First-principles data

When Tb3Mn3Ga2Si (P-62m) is calculated with r2SCAN, the 4p-projected electron count per Ga site in the occupied bands is 2.7, the DOS-weighted average of E − EF over occupied Ga 4p states is -1.68 eV, the 3p-projected electron count per Si site in the occupied bands is 3.5 and the DOS-weighted average of E − EF over occupied Si 3p states is -3.01 eV.
We ran r2SCAN on Sn4PtY2 (Amm2) and found that its 4d-projected electron count per Y site in the occupied bands is 2.1, its DOS-weighted average of E − EF over occupied Y 4d states is -2.32 eV, its 5d-projected electron count per Pt site in the occupied bands is 9.1, its DOS-weighted average of E − EF over occupied Pt 5d states is -3.78 eV, its 5s-projected electron count per Sn site in the occupied bands is 1.4 and its DOS-weighted average of E − EF over occupied Sn 5s states is -7.69 eV.
We ran r2SCAN on double perovskite ReSr2LiO6 (Fm-3m) and found that its 5d-projected electron count per Re site in the occupied bands is 3.8, its centre of gravity of the occupied Re 5d states with respect to the top of the valence band is -5.05 eV, its 2p-projected electron count per O site in the occupied bands is 5.0 and its centre of gravity of the occupied O 2p states with respect to the top of the valence band is -2.19 eV.
We ran r2SCAN on In3Pt2PdY2Gd (Amm2) and found that its 5p-projected electron count per In site in the occupied bands is 2.2 and its DOS-weighted average of E − EF over occupied In 5p states is -2.52 eV.
We ran r2SCAN+rVV10 on spinel MgY2Se4 and found that its 4d-projected electron count per Y site in the occupied bands is 1.7, its 4p-projected electron count per Se site in the occupied bands is 4.9 and its centre of gravity of the occupied Se 4p states with respect to the top of the valence band is -1.72 eV.
We ran r2SCAN on α-Sm2S3 (Pnma) and found that its 5d-projected electron count per Sm site in the occupied bands is 1.8, its 3p-projected electron count per S site in the occupied bands is 4.7 and its centre of gravity of the occupied S 3p states with respect to the top of the valence band is -2.10 eV.
We ran r2SCAN+rVV10 on Zr2UK2Se6 (C2/m) and found that its 3p-projected electron count per K site in the occupied bands is 6.0, its DOS-weighted average of E − EF over occupied K 3p states is -15.23 eV, its 6d-projected electron count per U site in the occupied bands is 2.3, its 5f-projected electron count per U site in the occupied bands is 3.0, its DOS-weighted average of E − EF over occupied U 5f states is -1.01 eV and its 4d-projected electron count per Zr site in the occupied bands is 2.7.
When YBiFe6B8O24 (P2) is calculated with r2SCAN+U, the 3d-projected electron count per Fe site in the occupied bands is 5.6, the centre of gravity of the occupied Fe 3d states with respect to the top of the valence band is -5.94 eV, the 2p-projected electron count per B site in the occupied bands is 1.0, the centre of gravity of the occupied B 2p states with respect to the top of the valence band is -4.91 eV, the 2p-projected electron count per O site in the occupied bands is 5.0 and the centre of gravity of the occupied O 2p states with respect to the top of the valence band is -3.28 eV.
When SnMn3Cs4Br12 (Im-3m) is calculated with r2SCAN+U+rVV10, the 5p-projected electron count per Cs site in the occupied bands is 6.0, the centre of gravity of the occupied Cs 5p states with respect to the top of the valence band is -7.58 eV, the 3d-projected electron count per Mn site in the occupied bands is 5.2, the centre of gravity of the occupied Mn 3d states with respect to the top of the valence band is -3.88 eV, the 5s-projected electron count per Sn site in the occupied bands is 1.9 and the centre of gravity of the occupied Sn 5s states with respect to the top of the valence band is -5.08 eV.
When C10H14MgN4O8 (P-1) is calculated with r2SCAN+rVV10, the 1s-projected electron count per H site in the occupied bands is 0.5 and the centre of gravity of the occupied H 1s states with respect to the top of the valence band is -5.87 eV.
When K2LiMnP2 (Ibam) is calculated with r2SCAN, the 3p-projected electron count per K site in the occupied bands is 6.0, the DOS-weighted average of E − EF over occupied K 3p states is -15.09 eV, the 3d-projected electron count per Mn site in the occupied bands is 5.5, the DOS-weighted average of E − EF over occupied Mn 3d states is -3.30 eV, the 3p-projected electron count per P site in the occupied bands is 4.5 and the DOS-weighted average of E − EF over occupied P 3p states is -2.32 eV.
When RbBaVS4 (P21/m) is calculated with r2SCAN+rVV10, the 3p-projected electron count per S site in the occupied bands is 4.8 and the centre of gravity of the occupied S 3p states with respect to the top of the valence band is -1.79 eV.
We ran r2SCAN on V4Mn5Fe (P4/mmm) and found that its 3d-projected electron count per V site in the occupied bands is 3.9, its DOS-weighted average of E − EF over occupied V 3d states is -1.91 eV, its 3d-projected electron count per Mn site in the occupied bands is 5.8, its DOS-weighted average of E − EF over occupied Mn 3d states is -2.29 eV, its 3d-projected electron count per Fe site in the occupied bands is 6.7 and its DOS-weighted average of E − EF over occupied Fe 3d states is -2.60 eV.
We ran r2SCAN on La3Mg2In4 (C2/m) and found that its 5p-projected electron count per In site in the occupied bands is 2.4 and its DOS-weighted average of E − EF over occupied In 5p states is -1.59 eV.
We ran r2SCAN on Tm4B3C4 (P-1) and found that its 5d-projected electron count per Tm site in the occupied bands is 1.9, its 2p-projected electron count per B site in the occupied bands is 2.3, its 2p-projected electron count per C site in the occupied bands is 3.4 and its DOS-weighted average of E − EF over occupied C 2p states is -3.09 eV.
We ran r2SCAN on AlInYLa (F-43m) and found that its 5s-projected electron count per In site in the occupied bands is 1.2, its DOS-weighted average of E − EF over occupied In 5s states is -5.69 eV, its 5p-projected electron count per In site in the occupied bands is 2.0, its DOS-weighted average of E − EF over occupied In 5p states is -1.91 eV, its 3p-projected electron count per Al site in the occupied bands is 2.0 and its DOS-weighted average of E − EF over occupied Al 3p states is -1.76 eV.